Computed values

When migration of the complex of substitutional Mn and a vacancy on Al sites along the Σ3 (112) symmetric tilt grain boundary about [1$\bar{1}$0] in CsCl-structured IrAl is calculated with RPBE (remark: not checked against measurements), the segregation energy relative to the same defect in bulk IrAl (negative = favourable) is 0.44 eV.